Formula	System	Method	Remark	Smallest-magnitude principal value of the ⁴⁷Ti hyperfine tensor [MHz]	Intermediate-magnitude principal value of the ⁴⁷Ti hyperfine tensor [MHz]	Largest-magnitude principal value of the ⁴⁷Ti hyperfine tensor [MHz]	Core-polarization contribution to the ⁴⁷Ti isotropic hyperfine coupling [MHz]
B1 magnesium oxide	(B<sub>Mg</sub>–Ti<sub>Mg</sub>) defect complex, charge +1, spin 1, about C1 symmetry, nucleus: Ti with 6 O at 2.08 to 2.25 Å, part of the defect and with the most spin	HSE06	transition-metal guests' couplings missed their lab check; much of the isotropic part may be the PAW potential's error; the orbital term is left out, and may be large	22.5	44.6	45.5	49.6